{"formula": "BPSG oxide with atomic ratios B/Si = 3/14 and P/Si = 2/14 (simulation cell Si₂₈B₆P₄O₇₅)", "case": "reaction P-O + H2O → P-OH + H-O of one molecule with one P-O bond, one site chosen for a low-lying TS, bond length 1.58 Å, attacked P neighbors: 4 O, leaving O neighbors: 1 P + 1 Si, P–O–Si angle: 131°", "xc": "transition-state theory on r²SCAN+rVV10", "remark": "not checked against measurements; the glass is a bond-switching model; other bonds change too; may be several orders of magnitude too high; the highest of 3 saddles; the H passes by way of another atom; rough, as the saddle's unstable mode wasn't resolved; a higher saddle may lie on the way; no tunnelling or back reaction", "common logarithm of the rate per bond in s⁻¹ at sorption equilibrium with 1 bar of gas at 25 °C": -8.2}
{"formula": "clean (110)-oriented InP surface", "case": "surface In atom (bonded to 3 P, and to O of the adsorbate; 0.5 Å below the adsorbate-free surface's top heavy atom; one of 2 alike) beside the adsorbed product of the step MoO2Cl2 → MoO2Cl* + Cl*, coverage 0.68 × 10¹⁴ cm⁻²", "xc": "HSE06 ΔSCF on r²SCAN+rVV10 geometries", "remark": "its lab check passed, but had no case like this; the product may have lower forms", "indium 3d5/2 core-electron binding energy shift (ΔCEBE) from the same level in the substrate [eV]": 0.07}